Within r²SCAN, a (001) slab of tetragonal B4Co4MgSc [P4/mmm, tetragonal] (spin-unpolarized) is found to have an electron work function of 3.2 eV.
Within r²SCAN, a (100) slab of tetragonal AuMg4Rh3 [I4/mmm, tetragonal] is found to have an electron work function of 4.2 eV.
Within r²SCAN, a (11-20) slab of trigonal Al3Mn4Ti2 [P-3m1, trigonal] is found to have an electron work function of 4.2 eV.
A (100) slab of tetragonal CoNb4Si [P4/mcc, tetragonal] (spin-unpolarized) was studied in PBEsol, where its electron work function equals 4.3 eV.
Within r²SCAN, a (112) slab of tetragonal Pd2Ti [I4/mmm, tetragonal] is found to have an electron work function of 4.1 eV.
A (100) slab of orthorhombic Au3Pd2 [Cmcm, orthorhombic] was studied in r²SCAN, where its electron work function equals 5.4 eV.
Within r²SCAN, the (311) surface of C15 HfW2 [Fd-3m] is found to have an electron work function of 4.0 eV.
A (10-11) slab of trigonal P2TiW [P-3m1, trigonal] was studied in r²SCAN, where its electron work function equals 3.3 eV.
A (112) slab of tetragonal AsCuSiZr [P4/nmm, tetragonal] was studied in r²SCAN, where its electron work function equals 4.4 eV.
Within r²SCAN, a (011) slab of B19 PdTi [Pmma, orthorhombic] is found to have an electron work function of 4.1 eV.
Within r²SCAN, a (211) slab of cubic Fe2Pt [Fd-3m, cubic] is found to have an electron work function of 4.2 eV.
The (201) surface of LuNi4As2 [P42/mnm] (no spin) was studied in r²SCAN, where its electron work function equals 4.3 eV.
Within r²SCAN, a (110) slab of tetragonal PdTi4Zn [P4/mmm, tetragonal] is found to have an electron work function of 4.3 eV.
Within r²SCAN, a (001) slab of monoclinic C3Nb2Zr2 [C2/m, monoclinic] is found to have an electron work function of 3.6 eV.
Within r²SCAN, a (110) slab of cubic Be3Fe [Pm-3m, cubic] is found to have an electron work function of 4.6 eV.
Within r²SCAN, the (211) surface of MgPd4Au4 [I4/mmm] is found to have an electron work function of 4.7 eV.